Compound; Symmetry; Method; Result
BaSrCaBr₆; P3̄1c, #163; r2SCAN+rVV10 shifted to the HSE06 gap; "ordinary refractive index at 589 nm 1.76; index of refraction along c at a wavelength of 589 nm 1.74"
RhPdPt4; Fddd; r²SCAN; "average Bader volume of Rh 13.6 Å³; average Bader volume of Pd 13.6 Å³; average Bader volume of Pt 15.7 Å³"
Nb₃Si(PO₄)₆; R3, #146; r²SCAN; "electron effective mass for density of states calculations 5.7 mₑ; Nc at 300 K 3.4e+20 per cm³; energy offset of the next same-spin conduction band 0.00 eV; energy separation to the opposite-spin conduction band minimum 0.11 eV; hole effective mass mh* 13 mₑ; hole DOS effective mass 4.2 mₑ"
YFeCuSi₂; I4̄m2, #119; r²SCAN; ρλ figure of merit along the worst transport axis 22.4 ×10⁻¹⁶ Ω m²